Calculated properties

DFT-r2SCAN gives Re-for-W substitution in amorphous W64B20N16 (site average) (remark: not checked against measurements; a learned potential made the glass; sites were chosen for an easy hop of the host's atom) a binding energy to a neighbouring W vacancy (positive if they attract) of -0.26 eV, a barrier to hop into a neighbouring W vacancy of 0.81 eV and an activation energy of the vacancy hop relative to W's own (barrier difference less binding) of 0.19 eV.
DFT-r2SCAN predicts that Au-for-W substitution in amorphous Ni55W45 (site average) (remark: not checked against measurements; a learned potential made the glass; only 1 site gave a value; sites were chosen for an easy hop of the host's atom) has a binding energy to a neighbouring W vacancy (positive if they attract) of 0.36 eV and a barrier to hop into a neighbouring W vacancy of 0.35 eV.
PBEsol on r2SCAN geometries predicts that Ga-for-W substitution in amorphous Ru46W28N26 (site average) (remark: not checked against measurements; a learned potential made the glass; only 1 site gave a value; sites were chosen for an easy hop of the host's atom) has a binding energy to a neighbouring W vacancy (positive if they attract) of -0.78 eV and an activation energy of the vacancy hop relative to W's own (barrier difference less binding) of -0.25 eV.
PBEsol on r2SCAN geometries gives Nb-for-W substitution in amorphous Ni55W45 (site average) (remark: not checked against measurements; a learned potential made the glass; only 1 site gave a value; sites were chosen for an easy hop of the host's atom) a binding energy to a neighbouring W vacancy (positive if they attract) of 0.08 eV and a barrier to hop into a neighbouring W vacancy of 0.64 eV.
PBEsol on r2SCAN geometries predicts that K on W's site in amorphous WSi2 (mean over sites) (remark: not checked against measurements; a learned potential made the glass; some hops differ from the host atom's; only 2 sites gave a value; sites were chosen for an easy hop of the host's atom) has a binding energy to a neighbouring W vacancy (positive if they attract) of 2.23 eV.